## CaNi4O8 (R-3m, no. 166), +1% biaxial strain parallel to (0001)
DFT (r2SCAN) results
net magnetization: 0.15 μ_B/atom

## TiCu2Zn (Fm-3m, no. 225)
DFT (PBEsol) results
remark: without LO-TO splitting
maximum zone-center phonon frequency (no LO-TO splitting): 262 cm^-1

## NaMgRhH6 (F-43m)
RPA@r²SCAN results
formation energy per atom: -0.31 eV/atom

## InGaPAs (R3m, no. 160)
EV93 results
calculated E_g: 0.50 eV

## BaPt4Mg (F-43m, no. 216)
DFT (r2SCAN) results
DOS near E_F (about ±0.2 eV): 0.807 states/eV per atom

## Cu2InGaO4 (P2/m, no. 10)
DFT (r2SCAN) results
average Ga-site bond length (6 nearest neighbors): 2.023 angstrom

## RhNiSb (P4/nmm)
HSEsol results
DOS near E_F (about ±0.2 eV): 0.112 states/eV per atom

## MgBi4O8 (P-1, no. 2), -1% biaxial strain parallel to (001)
PET-OMAD-S+D3(BJ) (machine-learned potential) results
remark: without LO-TO splitting
maximum zone-center phonon frequency (no LO-TO splitting): 557 cm^-1